Simulation summary

DD-PBE0 on HSE06 geometries run on diamond cubic Si, cobalt interstitial defect paired with aluminum on a lattice site, charge 0, spin 1, about C3v symmetry, nucleus: Si with 4 Si at 2.35 to 2.36 Å, 4.53 Å from the atom with the most spin, mean of 3 alike finished: site spin magnetisation (Voronoi-cell integration) = 0.007 electrons